Computed values

formula  space group  case  functional  remark  result  observed
Aurivillius-phase SrBi$_2$Ta$_2$O$_9$  Cmc2$_1$  -  HSE06  -  computed E$_g$ 3.79 eV  band gap = 3.94 eV (photoconductivity)
monoclinic K$_2$TlGdI$_6$  P2$_1$/c  -  HSE06  -  computed min. direct gap 3.67 eV; computed E$_g$ (with SOC) 3.28 eV  -
Ag3TeS  P21/c  -  r2SCAN+rVV10  -  elastic shear modulus 14 GPa; Young's modulus of elasticity 37 GPa  -
orthorhombic Cu$_2$CoO$_3$  Pmmn  -  r2SCAN  -  ΔH$_f$ -0.84 eV/atom  -
orthorhombic SrSc$_2$Te$_4$(100) slab  Pnma  -  r2SCAN+rVV10  -  ionisation energy 4.56 eV  -
hexagonal ErNiP  P6$_3$/mmc  -  r2SCAN  -  elastic shear modulus 70 GPa; Young's modulus of elasticity 180 GPa  -
monoclinic Ta$_2$NiP  P2$_1$/m  -  RPBE  −1.94 eV and −1.72 eV on other faces  adsorption energy of atomic nitrogen at the GGA-RPBE level -1.71 eV  -
3C-SiC  F-43m  interstitial N  r2SCAN, against HSE06's band edges  -  position of the defect's donor level below E$_{CBM}$ 0.65 eV; acceptor charge transition level referenced to the VBM 2.05 eV; ionisation energy of the defect's deepest level with respect to the closer band edge 0.65 eV  -
monoclinic Ti$_6$C$_5$(10$\bar{1}$) slab  C2/m  -  LDA  -  vacuum work function 4.27 eV  -
tetragonal NdBi$_2$O$_4$I  P4/mmm  -  r2SCAN  -  incompressibility 69 GPa  -
orthorhombic TiPtSi  Pnma  point defect $\mathrm{B_{i}}$  r2SCAN  -  binding energy of a single interstitial B atom -1.41 eV; lattice volume expansion due to a single boron interstitial 7.0 Å3; total magnetic moment of the cell with one extra B atom relative to the pristine cell 0.00 μB  -
monoclinic Na$_2$PdP$_2$O$_7$  C2/c  -  r2SCAN+rVV10  -  net magnetic moment μ 0.00 Bohr magnetons per atom  -